DFT results

| crystal | case | functional | remark | C 1s binding energy (referenced to the vacuum level of the adsorbate-free surface, calibrated to one measured line) [eV] |
|---|---|---|---|---|
| bare (001) surface of monoclinic HfO2 | C atom (bonded to 3 H and Si; one of 3 alike) of intact adsorbed SiMe3(NMe2), coverage = 0.95/nm2 | HSE06 ΔSCF on r2SCAN+rVV10 geometries | its lab check passed, but had no case like this; the surface is metastable, as it has a lower form; a bond of the surface opens | 289.73 |